Simulation summary

According to DFT-r2SCAN, tetragonal TaPd<sub>4</sub> in #87 has a r2SCAN electron-phonon resistivity at 300 K in the lowest-resistivity direction of 32.52 micro-ohm cm, a maximum-to-minimum directional resistivity ratio from the r²SCAN functional of 1.06, a phonon contribution to the resistivity at 77 K (Ziman formula, r2SCAN meta-GGA) of 5.85 micro-ohm cm, a temperature coefficient of resistivity (TCR) due to electron-phonon scattering at 300 K, calculated with r2SCAN of 0.355 % per K, a r2SCAN Drude scattering time τ at 300 K of 11.2 fs and a r2SCAN plasma frequency of 3.59 eV. According to DFT-r2SCAN, cubic NiCuAl<sub>2</sub> in #225 has a r2SCAN electron-phonon resistivity at 300 K in the lowest-resistivity direction of 5.30 micro-ohm cm, a maximum-to-minimum directional resistivity ratio from the r²SCAN functional of 1.00, a phonon contribution to the resistivity at 77 K (Ziman formula, r2SCAN meta-GGA) of 0.76 micro-ohm cm, a temperature coefficient of resistivity (TCR) due to electron-phonon scattering at 300 K, calculated with r2SCAN of 0.373 % per K, a r2SCAN Drude scattering time τ at 300 K of 17.5 fs and a r2SCAN plasma frequency of 7.26 eV.